Simulation summary

At the PBEsol on HSE06 geometries level, O on As's site in zinc-blende GaAs in F-43m (charge 0, spin 1/2, about C3v symmetry, nucleus: As with 4 Ga at 2.45 to 2.46 Å, 10.08 Å from the atom with the most spin, mean of 3 alike) (remark: this charge is never the stable one; the isotropic part lacks core polarization; in a test radical the isotropic part was over 25% off the all-electron value) shows an A_iso(⁷⁵As) of 16.4 MHz and a ⁷⁵As dipolar hyperfine coupling A_dip (A∥ = A_iso + 2A_dip) of -0.36 MHz.
According to r2SCAN+rVV10, the reaction O-H* + HfCp(NMe2)3 → O-Hf(C5H5)(NMe2)2* + HNMe2 (HfCp(NMe2)3 = (cyclopentadienyl)tris(dimethylamido)hafnium) on amorphous Si₂N₂O (1.7 NH₂/nm², 3.4 OH/nm², 3.4 NH/nm²) (1.18 nm² cell) (remark: one patch of a glass that a learned potential made; the slab has a lower form) has a Bader atomic charge of the O atom taking part in the reaction, at the transition state of -1.55 e, a Bader atomic charge of the H atom taking part in the reaction, at the transition state of 0.56 e, a Bader atomic charge of the Hf atom taking part in the reaction, at the transition state of 2.35 e and a Bader atomic charge of the N atom taking part in the reaction, at the transition state of -1.24 e.
At the transition-state theory on rev-vdW-DF2//r2SCAN+rVV10 (no better than guessing on published processes) level, the initial uptake of Mo(CO)6 after the inhibitor aniline (100 Pa; a layer with a one-molecule gap in each cell wherever it stays) on bare Mo(110) as against amorphous SiO₂ with 4.1 × 10¹⁴ OH/cm² (precursor at 10 Pa) (remark: this method missed its lab check on sticking probabilities; first steps on ideal surfaces, not a film's selectivity; one patch of a glass that a learned potential made; the slab has a lower form; this approach missed its lab check on selectivity; uptake on Mo(110) may be too high) shows a log10 of the uptake selectivity for Mo(110) over SiO₂ (ratio of rates) at 150 °C of 11.6, a log10 of the uptake selectivity for Mo(110) over SiO₂ (ratio of rates) at 250 °C of 10.3 and a log10 of the uptake selectivity for Mo(110) over SiO₂ (ratio of rates) at 350 °C of 9.3.
According to RPBE on rescaled r2SCAN geometries, cleavage through a sheet of Be on Al sites in the (111) plane of Al in Fm-3m (3.63 Be per nm² or 1 per 4 primitive cells of the plane, neutral cell, cut between atomic planes 2.30 Å apart) (remark: not checked against measurements) has a relaxed cleavage energy (sum over both faces) of 1.616 J/m².
At the ωB97M-V//ωB97X-D3(BJ) level, the gas-phase dissociative electron attachment e⁻ + GeCl4(NHMe2) → GeCl3(NHMe2) + Cl⁻ (remark: not checked against measurements) shows a thermodynamic energy threshold E_thr at 0 K of -0.33 eV.
According to PW6B95-D3(BJ)//ωB97X-D3(BJ), the complexed product pair [CH₃OH···Si(OSiH₃)₃(OCH₂CH₃)] from the reaction of CH₃CH₂OH with Si(OCH₃)(OSiH₃)₃ in the gas phase (singlet; second reactant: a molecular model of a methoxy group; surface modeled: silica) (remark: not checked against measurements) has an enthalpy minus the summed enthalpies of the isolated reactants, all at 298 K of -34.2 kJ mol⁻¹.
According to DFT (r2SCAN), Hᵢ–Sc_Ga in wurtzite gallium nitride in P6₃mc, no. 186 (charge -1, Cs symmetry, local vibrational mode: the 3rd highest of 4) has a harmonic frequency of 1199 cm-1 and a wavenumber ν̃ in the harmonic approximation for ²H on the defect's H site of 885 cm-1.
At the r2SCAN with a full core hole level, an O atom (neighbours Zn at 1.97 Å (which has 4 O), Zn at 1.99 Å (4 O), Zn at 2.01 Å (5 O), Zn at 2.02 Å (4 O)) in amorphous In-Zn mixed oxide with a molar In-to-Zn ratio of 1:3 (defect-free, quenched sample 3, 1 eV broadening, energy scale calibrated to ZnO's measured peak) (remark: not checked against measurements; a learned potential made the glass) shows an oxygen K-edge photoabsorption cross section at peak 1 of 4 of 0.90 Mb, an O K-edge absorption cross section at the 2nd of 4 peaks of 0.98 Mb, a σ_peak (O K-edge XAS, peak 3 of 4) of 0.57 Mb and an oxygen K-edge X-ray absorption cross section at peak 4 of 4 of 0.39 Mb.
At the PBE0-D3(BJ)//ωB97X-D3(BJ) level, the gas-phase dissociative electron attachment e⁻ + Co(C2Me2)(CO)(NO) → Co(C2Me2)(CO)⁻ + NO (C2Me2: 2-butyne) (remark: not checked against measurements; a ground state's spin is unsure) shows a thermodynamic energy threshold E_thr at 0 K of 1.34 eV.
According to DFT (r2SCAN), an O atom (bonded to 3 In; to 2 In and 2 Zn without the defect; 2.15 Å from the defect) at an O vacancy (charge +2; the missing O was bonded to 2 In and 1 Zn; nearest metals In at 2.0 Å, In at 2.1 Å, Zn at 2.8 Å, Zn at 3.3 Å and Zn at 3.5 Å) in amorphous In-Zn mixed oxide with a molar In-to-Zn ratio of 1:1 (remark: not checked against measurements; a learned potential made the glass; without the cell's charged background, about 0.2 eV higher per unit of positive charge; with the core hole its sign may differ) has an initial-state contribution to the O 1s binding energy shift from the average over O atoms in the defect-free film of 0.01 eV and an O 1s binding energy shift without final-state effects, relative to the same atom in the absence of the defect of 0.24 eV.
At the HISS level, a-InGaZnO (In:Ga:Zn = 2:1:2) with one O atom replaced by Cl (mean over sites, Fermi level at the conduction band minimum, against ½Cl2 and ½O2) (remark: a learned potential made the glass; not checked against measurements; some of its traps are shallow in r2SCAN, and may ionise in a larger cell) shows an E^f (q = -1) of 3.51 eV.
According to r2SCAN+rVV10, a single W adatom on Ru(0001) with a quarter monolayer of S (remark: the added element's arrangement is assumed) has a d(ad–Ru), shortest, most stable site of 2.28 Å, a vertical distance above the outermost atom of the clean surface, at the minimum-energy site of 0.11 Å, a Bader charge in the ground-state adsorption site of 0.97 e and an absolute Hirshfeld spin moment of the adatom at its most stable site of 0.00 Bohr magnetons.
At the LAK ΔSCF on r2SCAN geometries level, an In atom (with a share of the trapped electrons; neighbours O at 2.19, 2.23, 2.35 and 2.36 Å; nearest metal Zn at 2.69 Å; 3.23 Å from the defect) at interstitial H (charge -1; as a hydroxyl; nearest metals Ga at 2.5 Å, In at 2.6 Å, Zn at 2.8 Å, Zn at 2.9 Å and In at 3.1 Å) in non-crystalline InGaZnO₄ (remark: not checked against measurements; a learned potential made the glass; it may ionize in a larger cell; metals trap two of the electrons, and in HSE06 such forms are almost never as stable as charge +1; without the cell's charged background, about 0.2 eV higher per unit of positive charge) shows a XPS chemical shift ΔEb of the In 3d level relative to its mean in the defect-free film of -0.52 eV.
At the hybrid DFT (HSE06) level, Y2Zn17 in R-3m (r2SCAN structure) shows a Fermi velocity averaged over the Fermi surface of 8.63 ×10⁵ m/s.
At the ωB97M-V//r2SCAN+rVV10 level, the reaction O-H* + Ru(EtCp)(NC4H4) → O-Ru(EtCp)* + pyrrole (Ru(EtCp)(NC4H4) = (ethylcyclopentadienyl)(pyrrolyl)ruthenium) at a full inhibitor layer of (dimethylamino)trimethylsilane (bound by SiMe3(NMe2) + H* → SiC3H9* + C2H7N; 0.7 per nm²) on SiOCH model surface of methylated a-SiO₂ (2.8 Si-CH₃/nm², 1.4 OH/nm²) (1.45 nm² cell) (remark: not checked against measurements; one patch of a glass that a learned potential made; the slab may have a lower form) shows a ΔE_rxn (separated reactants → adsorbed products) of 0.56 eV and a ΔEr for non-interacting reactants going to non-interacting products of 1.48 eV.
At the HSE06 (partly with r2SCAN force constants) + T-matrix and Boltzmann transport level, a Zn_C center in 4H-silicon carbide (4H polytype, hexagonal (h) C site, neutral, 2 unpaired electrons, 1e20 defects/cm³) (remark: the same calculation in r2SCAN missed its lab check; leaves out scattering by the defect's spin or reorientation; from a small supercell, whose images affect the defect strongly) shows an average phonon-defect scattering rate at 2 THz of 1.8 ns⁻¹, an average phonon-defect scattering rate at 3 THz of 22 ns⁻¹, an average phonon-defect scattering rate at 4 THz of 500 ns⁻¹, an average phonon-defect scattering rate at 6 THz of 240 ns⁻¹, an average phonon-defect scattering rate at 8 THz of 190 ns⁻¹ and an average phonon-defect scattering rate at 12 THz of 150 ns⁻¹.